Calculated properties

formula; space group; system; method; heat of formation [eV/atom]
orthorhombic Sn5Cr3Y2; Pmma; -; r2SCAN; -0.4
rhombohedral ScFe3O6; R32; -; HSE06; -2.2
Nd2Pd3Sb4; Pcca; -; r2SCAN+rVV10; -0.9
orthorhombic Ru2TiCrSrBa2KO12; Cmme; -; r2SCAN+U; -2.4
rhombohedral CuBO3; R-3c; -; r2SCAN+U; -1.5
monoclinic Y4Ge; P2_1/c; -; r2SCAN; -0.5
trigonal Ge2Se3; P-31m; without spin polarization; r2SCAN+rVV10; -0.3
cubic GaTi6Ge; Fm-3m; -; r2SCAN; -0.4
monoclinic CuLa3O4N; C2/m; -; r2SCAN; -2.7
monoclinic ZrMgTe3; Pc; -; r2SCAN+rVV10; -1.0
triclinic Ag4P3; P1; -; r2SCAN+rVV10; 0.0
SrSc2O4; Cmcm; no spin; r2SCAN; -3.6
cubic TiLa3O6; F-43m; -; r2SCAN+U; -3.3
triclinic HfCO4; P-1; -; r2SCAN+rVV10; -2.6
rhombohedral Ni17Ba2; R-3m; -; r2SCAN; 0.1
orthorhombic FeScP; Pnma; -; r2SCAN; -1.1